A freestanding sheet of HfVS2Se2 (Pm, No. 6) (2 layers) was studied in rVV10, where its density of states within about 0.2 eV of the Fermi level equals 0.438 states/eV per atom, its spin polarisation near the Fermi level equals 82.11 % and its largest spin moment on one atom equals 1.169 μB.

Within HSE03, SrRuIrGa2 (I-4m2) is found to have a density of states within about 0.2 eV of the Fermi level of 0.533 states/eV per atom.

Within HSE06, the (001) Cu5Zn6 surface (Immm, No. 71) (11.3 Å film) is found to have a density of states within about 0.2 eV of the Fermi level of 0.232 states/eV per atom.

Within r2SCAN, the (110) V4CrCo surface (P4/mmm, No. 123) (6.1 Å film) (remark: doubtful) is found to have a density of states within about 0.2 eV of the Fermi level of 0.832 states/eV per atom, a spin polarisation near the Fermi level of 8.23 % and a largest spin moment on one atom of 2.702 μB.

The (110) surface of UAu2Al2 (Cmme) (4.3 Å film) was studied in PBEsol+SOC (remark: not the ground state), where its density of states within about 0.2 eV of the Fermi level equals 1.729 states/eV per atom, its largest spin moment on one atom equals 2.199 μB and its largest orbital moment on one atom, in size equals 3.391 μB.

Sc4ZrNi5 (P4/mmm) was studied in PBEsol, where its density of states within about 0.2 eV of the Fermi level equals 0.807 states/eV per atom, its shear modulus (Hill average) equals 47.88 GPa, its Young's modulus (Hill average) equals 126.6 GPa, its elastic constant C11 equals 171.4 GPa, its elastic constant C12 equals 90.96 GPa and its elastic constant C13 equals 88.15 GPa.

Within r²SCAN+rVV10, the (111) L12-ordered AgCu3 surface (6.4 Å film) (remark: doubtful: the k-mesh, or the interpolation on it, may be too coarse) is found to have a density of states within about 0.2 eV of the Fermi level of 0.557 states/eV per atom.

The (100) surface of HfTaC2 (P4/nmm) (8.0 Å film) was studied in HSE06, where its density of states within about 0.2 eV of the Fermi level equals 0.224 states/eV per atom.

A (001)-oriented film of PtPd8Sn2 (about 12 Å thick (on the ordered crystal's own axes), with Cu for the outermost Pd) was studied in HSE12s (remark: doubtful), where its density of states within about 0.2 eV of the Fermi level equals 0.394 states/eV per atom.

the (101) MnAl surface (P4/mmm, No. 123) (12.8 Å film) was studied in r2SCAN, where its density of states within about 0.2 eV of the Fermi level equals 0.571 states/eV per atom, its spin polarisation near the Fermi level equals -39.29 % and its largest spin moment on one atom equals 3.365 μB.

Within r2SCAN, Pt4Ni5 (C2/m, No. 12) is found to have a density of states within about 0.2 eV of the Fermi level of 1.038 states/eV per atom, a spin polarisation near the Fermi level of -69.03 % and a largest spin moment on one atom of 0.950 μB.

the (11-20) Ir2InO6 surface (P-31m, No. 162) (7.7 Å film) was studied in PBEsol (remark: doubtful: the cells may differ in a second way, such as a distortion that only some of them made, so their differences needn't come from the stated change), where its density of states within about 0.2 eV of the Fermi level equals 0.557 states/eV per atom and its largest spin moment on one atom equals 0.000 μB.